Calculated properties

Formula, Space group, Functional, Remark, Formation energy per atom [eV per atom]
FePt2Ni9 intermetallic, P4/mmm, PET-OMat-S (machine-learned potential), -, -0.07
zinc lead oxide ZnPb2O3, P4/nmm, vdW-DF2, doubtful: it includes the strain energy of another functional's geometry, -1.28